First-principles data

According to PBE0-D3(BJ)/SMD//B3LYP-D4, the aqueous oxidation of the Si-Si bond of SiF-Si at a corner of a ten-atom cage cut from silicon and capped with H, as on a (111) face (a cluster model of silicon) by peracetic acid with HF (3 further explicit waters, etchant at 1 mol/L, its parts already together, multistep oxidation) (remark: this method missed its lab check) has a Gibbs energy barrier at 25 °C (largest rise from the reactants or any minimum reached first) of 76.9 kJ/mol and a log10 of the Eyring rate per bond in s⁻¹ (25 °C, 1 mol/L of preassociated etchant) of -0.7.
According to ωB97M-V/C-PCM//B3LYP-D4, the aqueous cleavage of the Si-H bond of SiH(SiH3)(OH)-H (a cluster model of silicon) by HF2⁻ (3 further explicit waters, etchant at 1 mol/L, associative path) (remark: this method missed its lab check) has a Gibbs energy barrier at 25 °C (largest rise from the reactants or any minimum reached first) of 57.8 kJ/mol and a log10 of the Eyring rate per bond in s⁻¹ (25 °C, 1 mol/L of etchant) of 2.7.
At the ωB97M-V/C-PCM//B3LYP-D4 level, the reaction of NH2OH, via its O atom, with the HfO2 cluster model Hf(OH)3-OHf(OH)3 that breaks the Hf–O bond in aqueous solution (explicit solvation by 3 further H2O, 1 mol dm⁻³ etchant, mechanism in which the metal first coordinates the new ligand) (remark: this method missed its lab check; the metal has fewer neighbors than in many solids, so may react far more easily than its film; the metal may hold too few waters; ωB97M-V's barriers on metals are below measured ones; forms with a further bridge, which can be much lower, were left out) shows a Gibbs energy barrier at 25 °C (largest rise from the reactants or any minimum reached first) of 64.7 kJ/mol and a log10 of the Eyring rate per bond in s⁻¹ (25 °C, 1 mol/L of etchant) of 1.5.
At the LC-ωPBE-D3(BJ)/SMD//B3LYP-D4 level, scission of the Ge–O linkage in Ge(GeH3)2(OH)–OGeH3 (cluster representing the native oxide on Ge) by HF in water (microsolvated by 3 extra waters, 1 mol/L etchant, associative route) (remark: this method missed its lab check) shows a Gibbs energy barrier at 25 °C (largest rise from the reactants or any minimum reached first) of 51.9 kJ/mol and a log10 of the Eyring rate per bond in s⁻¹ (25 °C, 1 mol/L of etchant) of 3.7.
According to PBE0-D3(BJ)/SMD//B3LYP-D4, the aqueous oxidation of the Si-H bond of Si(SiH3)(CH3)(OH)-H (a cluster model of silicon with carbon) by peracetic acid (1 M etchant plus 3 more explicit water molecules, one-step oxidation channel, not the lowest channel identified) (remark: this method missed its lab check) has a Gibbs energy barrier at 25 °C (largest rise from the reactants or any minimum reached first) of 104.8 kJ/mol.
According to r2SCAN-D4/SMD//B3LYP-D4, Si-Si bond cleavage in Si(SiH3)(OH)2-SiH3 (a cluster model of silicon) by OH⁻ in aqueous solution (A-type (associative) path, +1 explicit H2O, 1 M etchant) (remark: this method missed its lab check; with so few waters the barrier may be far off) has a Gibbs energy barrier at 25 °C (largest rise from the reactants or any minimum reached first) of 43.6 kJ/mol and a log10 of the Eyring rate per bond in s⁻¹ (25 °C, 1 mol/L of etchant) of 5.2.
At the ωB97M-V/SMD//B3LYP-D4 level, the NH3-promoted aqueous-phase hydrolysis of the Ge-Si linkage in the GeH2(OH)-SiH3 cluster representing SiGe (reactants plus 3 explicit H2O, etchant conc. 1 M, direct non-adduct route) (remark: this method missed its lab check; ωB97M-V's barriers for Ge and SiGe are far above those from measured etch rates) shows a Gibbs energy barrier at 25 °C (largest rise from the reactants or any minimum reached first) of 125.4 kJ/mol, a log10 of the Eyring rate per bond in s⁻¹ (25 °C, 1 mol/L of etchant) of -9.2 and a log10 of the second-order Eyring rate constant per bond in L mol⁻¹ s⁻¹ (25 °C, dilute limit) of -9.2.
According to r2SCAN-D4/SMD//B3LYP-D4, the HF-assisted Si(NHSiH3)2F-NHSiH3 + H2O reaction (aqueous Si–N cleavage, silicon nitride cluster model) (microsolvated by 3 extra waters, 1 mol/L etchant, associative route) (remark: this method missed its lab check; another of the molecules may react from a side branch more easily; ωB97M-V's Si-N barriers are far below those from measured etch rates) has a Gibbs energy barrier at 25 °C (largest rise from the reactants or any minimum reached first) of 48.6 kJ/mol and a log10 of the Eyring rate per bond in s⁻¹ (25 °C, 1 mol/L of etchant) of 4.3.
At the PBE0-D3(BJ)/SMD//B3LYP-D4 level, the Si(NHSiH3)F2-NHSiH3 + N(CH3)4⁺/OH⁻ reaction in water (Si–N cleavage, silicon nitride cluster model) (3 additional explicit water molecules, 1 M preassociated etchant, alternative associative pathway, not the lowest path found) (remark: this method missed its lab check; the vibrations don't confirm a saddle; ωB97M-V's Si-N barriers are far below those from measured etch rates) shows a Gibbs energy barrier at 25 °C (largest rise from the reactants or any minimum reached first) of 45.3 kJ/mol.
According to ωB97M-V/C-PCM//B3LYP-D4, the cleavage of the Si–O bond by aqueous OH⁻ in the SiF3-OSi(OH)3 cluster model of SiO2 (microsolvated by 4 extra waters, 1 mol/L etchant, associative route) (remark: this method missed its lab check) has a Gibbs energy barrier at 25 °C (largest rise from the reactants or any minimum reached first) of 65.1 kJ/mol and a log10 of the Eyring rate per bond in s⁻¹ (25 °C, 1 mol/L of etchant) of 1.4.
At the r2SCAN-D4/SMD//B3LYP-D4 level, the aqueous cleavage of the Si-N bond of Si(CH2SiH3)(OH)2-NHSiH3 (a cluster model of SiCN) by H2F3⁻ (3 further explicit waters, etchant at 1 mol/L, associative path) (remark: this method missed its lab check; ωB97M-V's Si-N barriers are far below those from measured etch rates) shows a Gibbs energy barrier at 25 °C (largest rise from the reactants or any minimum reached first) of 46.0 kJ/mol and a log10 of the Eyring rate per bond in s⁻¹ (25 °C, 1 mol/L of etchant) of 4.7.
At the ωB97M-V/C-PCM//B3LYP-D4 level, H3PO4-assisted hydrolysis of the Si–O bond at SiF2-O in ring SiF2O(SiH2O), a cluster model of strained SiO2, in aqueous solution (microsolvated by 3 extra waters, 1 mol/L etchant, associative route) (remark: this method missed its lab check; rough, as its top isn't a saddle) shows a Gibbs energy barrier at 25 °C (largest rise from the reactants or any minimum reached first) of 29.3 kJ/mol and a log10 of the Eyring rate per bond in s⁻¹ (25 °C, 1 mol/L of etchant) of 7.7.
At the ωB97M-V/C-PCM//B3LYP-D4 level, the aqueous cleavage of the Si-O bond of Si(OH)-O at a corner of the cube Si8O12, whose other corners bear H (a cluster model of SiO2) by acid hydrolysis with H3O⁺ (3 further explicit waters, etchant at 1 mol/L, associative path) (remark: this method missed its lab check; probably too high, as the hydronium must stay beside the bond) shows a Gibbs energy barrier at 25 °C (largest rise from the reactants or any minimum reached first) of 98.3 kJ/mol and a log10 of the Eyring rate per bond in s⁻¹ (25 °C, 1 mol/L of etchant) of -4.4.
At the ωB97M-V/SMD//B3LYP-D4 level, the aqueous oxidation of the Si-H bond of Si(OSiH3)2(SiH3)-H (a cluster model of silicon's native oxide) by H2O2 with F⁻ (1 mol dm⁻³ preassociated etchant, 3 further water molecules treated explicitly, oxidation in more than one elementary step) (remark: this method missed its lab check) shows a Gibbs energy barrier at 25 °C (largest rise from the reactants or any minimum reached first) of 89.2 kJ/mol and a log10 of the Eyring rate per bond in s⁻¹ (25 °C, 1 mol/L of preassociated etchant) of -2.8.
At the ωB97M-V/SMD//B3LYP-D4 level, HBr attack on an Al(OH)2(H2O)-NHAl(OH)2(H2O) cluster representing AlN with Al–N bond rupture in aqueous medium (with 3 extra waters treated explicitly, 1 mol L⁻¹ preassembled etchant, metal first coordinates the incoming group) (remark: this method missed its lab check; the metal has fewer neighbors than in many solids, so may react far more easily than its film; the metal may hold too few waters; ωB97M-V's barriers on metals are below measured ones; forms with a further bridge, which can be much lower, were left out) shows a Gibbs energy barrier at 25 °C (largest rise from the reactants or any minimum reached first) of 78.0 kJ/mol and a log10 of the Eyring rate per bond in s⁻¹ (25 °C, 1 mol/L of preassociated etchant) of -0.9.
At the LC-ωPBE-D3(BJ)/SMD//B3LYP-D4 level, the aqueous oxidation of the Si-Si bond of SiH(OH)-Si on an edge of a ten-atom cage cut from silicon and capped with H, as on a (100) face (a cluster model of silicon) by H2O2 with F⁻ (3 further explicit waters, etchant at 1 mol/L, its parts already together, multistep oxidation) (remark: this method missed its lab check) shows a Gibbs energy barrier at 25 °C (largest rise from the reactants or any minimum reached first) of 79.2 kJ/mol and a log10 of the Eyring rate per bond in s⁻¹ (25 °C, 1 mol/L of preassociated etchant) of -1.1.